First-principles data

Q: What does GGA-PBE give for the (100) tetragonal LaPd₂Sb₂ surface (P4/nmm, tetragonal) (4.7 Å thick film)?
A: The surface formation energy is 0.62 J/m2.

Task: estimate the PET-MAD-S 1.6+D3(BJ) (machine-learned potential) result for monoclinic Bi₄Sb₂Te₉ (C2/m, monoclinic).
Answer: volume 34.4 A^3/atom

Q: What does WC give for tetragonal Ti₂Rh₃Co₃ (P4̄m2, tetragonal) (remark: doubtful: it includes the strain energy of another functional's geometry)?
A: The E_f is -0.43 eV atom⁻¹.

Q: What does GGA-PBEsol give for the (010) orthorhombic ordered Sn₀.₅Si₀.₅O₂ surface (Cmmm, orthorhombic) (16.1 Å thick film)?
A: The electron affinity χ is 5.71 eV.

Task: estimate the PET-OMAD-S (machine-learned potential) result for the (100) surface plane of tetragonal zirconium silicon telluride (ZrSiTe) (P4/nmm, tetragonal) (3.7 Å thick film).
Answer: surface formation energy 1.10 J/m2

Task: estimate the GGA-PBEsol result for orthorhombic Cs₂MnH₃F₃ (Fmm2, orthorhombic).
Answer: electron effective mass 2.12 m_e

Q: What does EAM (force field) give for the (001) surface plane of cubic metallic silver (Ag) (Fm3̄m, cubic) (16.0 Å thick film)?
A: The surface formation energy is 0.98 J/m2.
In experiments on Ag (Fm-3m), the mean surface energy is 1.14 J/m² (crystal-vapor).

Q: What does GGA-PBE give for orthorhombic GaAl₂P₂As (Imm2, orthorhombic)?
A: The a is 3.950 Å, the lattice parameter b is 11.84 Å, the lattice constant c is 5.576 Å, the ρ_calc is 3.318 g/cm³, the mean NN distance is 2.399 Å and the minimum interatomic distance is 2.385 Å.